DFT results

[r2SCAN] CaFeCoC2 [I-4m2], (100) surface, 8.5 Å film: mean distance to the nearest neighbour = 2.041 Å, distance between the film's outermost nuclei = 6.842 Å, shortest distance between two atoms = 1.797 Å
[r2SCAN] Sc3Zn4Al2 [C2/m], (010) surface, 4.3 Å film: mean distance to the nearest neighbour = 2.642 Å, distance between the film's outermost nuclei = 2.504 Å
[HSE06] ZnAlSbTe(112̄0) slab [R3m], 4.3 Å film: mean distance to the nearest neighbour = 2.603 Å, distance between the film's outermost nuclei = 2.825 Å, shortest distance between two atoms = 2.591 Å
[PBEsol] rock-salt NdP(001) slab, 8.7 Å film: mean distance to the nearest neighbour = 2.848 Å, distance between the film's outermost nuclei = 5.719 Å, shortest distance between two atoms = 2.837 Å
[r2SCAN] Zr5Ru [P4/mmm], (110) surface, 9.2 Å film: mean distance to the nearest neighbour = 2.872 Å, distance between the film's outermost nuclei = 6.891 Å, shortest distance between two atoms = 2.690 Å
[PBEsol] CoCuSn₆(101̄0) slab [R3̄], 5.3 Å film: mean distance to the nearest neighbour = 2.603 Å, distance between the film's outermost nuclei = 4.432 Å, shortest distance between two atoms = 2.475 Å
[r2SCAN] AlAsO₄(100) slab [P2₁], 8.9 Å film: mean distance to the nearest neighbour = 1.690 Å, distance between the film's outermost nuclei = 7.968 Å, shortest distance between two atoms = 1.661 Å
[PBEsol] half-Heusler ErNiSb(110) slab [F4̄3m], 4.4 Å film: mean distance to the nearest neighbour = 2.525 Å, distance between the film's outermost nuclei = 2.525 Å, shortest distance between two atoms = 2.515 Å
[r2SCAN] HfTiN [C2/m], (001) surface, 19.4 Å film: mean distance to the nearest neighbour = 2.127 Å, distance between the film's outermost nuclei = 17.08 Å, shortest distance between two atoms = 2.050 Å
[r2SCAN] BaCuSn(010) slab [C2/m], 8.7 Å film: mean distance to the nearest neighbour = 2.732 Å, distance between the film's outermost nuclei = 6.740 Å, shortest distance between two atoms = 2.479 Å
[PBEsol] Au2GaSb [I-42d], (110) surface, 6.4 Å film: mean distance to the nearest neighbour = 2.565 Å, distance between the film's outermost nuclei = 5.950 Å, shortest distance between two atoms = 2.487 Å
[r2SCAN] Hf3Rh2NiGa3 [P-62m], (10-10) surface, 6.1 Å film: mean distance to the nearest neighbour = 2.565 Å, distance between the film's outermost nuclei = 4.480 Å, shortest distance between two atoms = 2.445 Å
[r2SCAN] Ti₂V₂Mn(110) slab [I4/mmm], 4.3 Å film (remark: doubtful): mean distance to the nearest neighbour = 2.467 Å, distance between the film's outermost nuclei = 2.424 Å, shortest distance between two atoms = 2.280 Å
[r2SCAN] LaPd2Sb2 [P4/nmm], (100) surface, 7.0 Å film: mean distance to the nearest neighbour = 2.757 Å, distance between the film's outermost nuclei = 5.361 Å, shortest distance between two atoms = 2.549 Å
[r2SCAN] ordered YPt₂In₀.₅Ga₀.₅(101̄0) slab [P3̄m1], 7.7 Å film: mean distance to the nearest neighbour = 2.660 Å, distance between the film's outermost nuclei = 6.245 Å, shortest distance between two atoms = 2.515 Å
[r2SCAN] Ta₂Pd₃(110) slab [I4/mmm], 7.9 Å film: mean distance to the nearest neighbour = 2.699 Å, distance between the film's outermost nuclei = 6.048 Å, shortest distance between two atoms = 2.652 Å